First-principles data

compound & space group & case & theory & remark & result & observed \\
\hline
Au2 Ga2 Se1 Te3 & C2 & biaxially strained by -1.2% in the (001) plane & SevenNet-l3i5 (machine-learned potential) & - & lowest optical phonon at the zone centre (negative if imaginary) 11.57 cm⁻¹ & - \\
Hg2 Mg1 S4 Se2 Zn3 & Pm & - & GGA-PBEsol & - & volume 22.7 Å³/atom & - \\
Co1 Mo2 Rh1 & Pmmm & under uniaxial strain of +2.4% in the [001] direction & HSE & - & volume 13.6 Å³/atom & - \\
germanium dioxide (GeO2) & Pna2_1 & - & r²SCAN & - & density 3.756 g/cm³; mean distance to the nearest neighbour 1.742 Å; lattice constant a 5.146 Å; lattice constant b 7.116 Å; lattice constant c 5.052 Å; mean distance from the Ge site to its 4 nearest neighbours 1.745 Å & GeO2 (rutile, P42/mnm): density = 6.277 g/cm³ \\
Al1 Cu2 In1 S2 Se2 & C2 & - & PBEsol+D3(BJ) & doubtful: it includes the strain energy of another functional's geometry & energy of formation -0.55 eV/atom & - \\
Mo1 Si6 W2 & C222 & - & mBEEF & doubtful: it includes the strain energy of another functional's geometry & energy of formation -0.24 eV/atom & - \\
La2Zr2O5Te2 & I4/mmm & at 3 GPa & HSE & - & volume 19.7 Å³/atom & - \\
Mo2 Pd1 V3 & P4/mmm & - & GGA-PBEsol & - & density of states within about 0.2 eV of the Fermi level 1.060 states/eV per atom; shear modulus (Hill average) 68.61 GPa; Young's modulus (Hill average) 186.9 GPa; elastic constant C11 374.1 GPa; elastic constant C12 172.9 GPa; elastic constant C13 142.2 GPa & - \\
zirconium diselenide (ZrSe2) & Pbca & - & HSE & - & volume 22.9 Å³/atom & - \\
Ag1 Ca1 Si2 Zn1 & I-4m2 & (001) in-plane biaxial strain of +3%, no out-of-plane cell relaxation & PET-OMat-S (machine-learned potential) & without LO-TO splitting & top optical phonon 414 cm-1 & - \\
Au1 La1 O1 S1 & Cmme & - & GGA-PBEsol & without LO-TO splitting & top optical phonon 443 cm-1 & - \\
Ca1 I4 Sr1 & P2/m & biaxially strained by -1% in the (100) plane & r2SCAN+D3(BJ) & without LO-TO splitting & top optical phonon 195 cm-1 & - \\